According to PET-MAD-S 1.6 (machine-learned potential), delta′-NbN [P63/mmc] (+0.8% biaxial strain in the (0001) plane) has an energy relative to the unstrained cell of 2.676 meV/atom and a mean in-plane stress, positive in tension of 4.959 GPa.